Task: estimate the PET-OMat-S (machine-learned potential) result for the (11-20) surface of RbLaO2 (R-3m) (7.5 Å film).
Answer: surface energy 0.65 J/m^2

Task: estimate the DFT-PBEsol result for a (001)-oriented SnAgAu$_{2}$ surface (Cmcm) (7.4 Å thick layer).
Answer: surface energy 0.69 J/m^2